According to r²SCAN, TiNi6Pb (space group P4/mmm) (on the lattice of TiNi6Ge) has a bulk modulus of 290 GPa. At the r²SCAN+rVV10 level, tetragonal Al8Ga4PtPdLa2 (space group I4/mmm) shows a density of states within about 0.4 eV of the Fermi level of 0.204 states/eV per atom. At the GGA-PBEsol level, orthorhombic copper zinc titanium telluride Cu2ZnTiTe4 (space group Aem2) shows a volume of 26.7 Å³ per atom. At the HSE level, MnP-type MoAs ((001) biaxial strain, ε = +2%) shows a volume of 16.3 Å³ per atom.